First-principles data

r2SCAN run on Th at the Σ3 symmetric tilt boundary with (112) boundary plane and [1-10] tilt axis in fcc Ir, substitutional at the most compressed Ir site, one solute per 0.72 nm² (remark: this method missed its lab check) finished: impurity segregation energy with respect to the substitutional position in bulk Ir (negative = attractive) = 0.07 eV